crystal  space group  theory  result
La4Ga6O15  Ima2  DFT (PBEsol)  e_33,max 0.84 C/m2; piezoelectric d coefficient for hydrostatic loading 1.4 pC/N; algebraically smallest principal piezoelectric strain constant under a polar-axis field -0.7 pC/N
Bi24Nb2O41  P222  r2SCAN meta-GGA  e_33,max 0.49 C/m2; piezoelectric charge coefficient d_33 along the direction of its maximum 11.3 pC/N; maximum piezoelectric voltage constant g_33 23.1 mV m/N; max. piezoelectric shear coefficient d_shear 60.8 pC/N; piezoelectric d coefficient for hydrostatic loading 0.0 pC/N; highest piezoelectric coupling k² for thickness-longitudinal vibration 0.6 %
Bi2WO6  Pca21  DFT (PBEsol)  e_33,max 3.97 C/m2; piezoelectric charge coefficient d_33 along the direction of its maximum 37.2 pC/N; maximum piezoelectric voltage constant g_33 79.6 mV m/N; max. piezoelectric shear coefficient d_shear 61.7 pC/N; piezoelectric d coefficient for hydrostatic loading 44.4 pC/N; highest piezoelectric coupling k² for thickness-longitudinal vibration 31.3 %
alpha-BiFeO3  -  r2SCAN meta-GGA  e_33,max 5.09 C/m2; piezoelectric charge coefficient d_33 along the direction of its maximum 148.67 pC/N; max. piezoelectric shear coefficient d_shear 291.8 pC/N; piezoelectric d coefficient for hydrostatic loading 28.5 pC/N; algebraically smallest principal piezoelectric strain constant under a polar-axis field 5.7 pC/N; maximum e31,f 7.64 C/m2
Mg3MoO6  R3  r²SCAN+rVV10  e_33,max 1.46 C/m2; piezoelectric charge coefficient d_33 along the direction of its maximum 9.0 pC/N; maximum piezoelectric voltage constant g_33 55.4 mV m/N; max. piezoelectric shear coefficient d_shear 17.3 pC/N; piezoelectric d coefficient for hydrostatic loading 4.4 pC/N; highest piezoelectric coupling k² for thickness-longitudinal vibration 5.2 %
Pb3CrO6  Cmc21  r2SCAN meta-GGA  e_33,max 0.44 C/m2; maximum e31,f 1.04 C/m2; piezoelectric d coefficient for hydrostatic loading 0.135 pC/N; algebraically smallest principal piezoelectric strain constant under a polar-axis field -2.0 pC/N
Fe7Ti5O18  P1  r²SCAN+U+rVV10  e_33,max 0.68 C/m2; piezoelectric charge coefficient d_33 along the direction of its maximum 4.41 pC/N; max. piezoelectric shear coefficient d_shear 6.7 pC/N; piezoelectric d coefficient for hydrostatic loading 1.4 pC/N; maximum e31,f 0.46 C/m2
Ti3GeO8  Amm2  r2SCAN meta-GGA  e_33,max 6.48 C/m2; piezoelectric charge coefficient d_33 along the direction of its maximum 16.4 pC/N; maximum piezoelectric voltage constant g_33 23.8 mV m/N; max. piezoelectric shear coefficient d_shear 18.9 pC/N; piezoelectric d coefficient for hydrostatic loading 12.6 pC/N; highest piezoelectric coupling k² for thickness-longitudinal vibration 16.9 %
CdBeS2  Pna2_1  r2SCAN meta-GGA  e_33,max 0.25 C/m2; piezoelectric charge coefficient d_33 along the direction of its maximum 2.9 pC/N; maximum piezoelectric voltage constant g_33 35.5 mV m/N; max. piezoelectric shear coefficient d_shear 6.3 pC/N; piezoelectric d coefficient for hydrostatic loading 0.7 pC/N; highest piezoelectric coupling k² for thickness-longitudinal vibration 0.5 %
Ag2BeSnSe4  I-4  r²SCAN+rVV10  e_33,max 0.32 C/m2; maximum piezoelectric voltage constant g_33 90.2 mV m/N; piezoelectric d coefficient for hydrostatic loading 0.0 pC/N; highest piezoelectric coupling k² for thickness-longitudinal vibration 1.1 %; maximum e31,f 0.43 C/m2
AgGaSiO4  R3c  DFT (PBEsol)  e_33,max 0.44 C/m2; piezoelectric charge coefficient d_33 along the direction of its maximum 6.1 pC/N; maximum piezoelectric voltage constant g_33 140.3 mV m/N; max. piezoelectric shear coefficient d_shear 10.4 pC/N; piezoelectric d coefficient for hydrostatic loading 1.7 pC/N; highest piezoelectric coupling k² for thickness-longitudinal vibration 4.0 %
NiCoV4O12  P1  r²SCAN+U  e_33,max 0.05 C/m2; piezoelectric charge coefficient d_33 along the direction of its maximum 0.5 pC/N; max. piezoelectric shear coefficient d_shear 1.0 pC/N; piezoelectric d coefficient for hydrostatic loading 0.3 pC/N; maximum e31,f 0.07 C/m2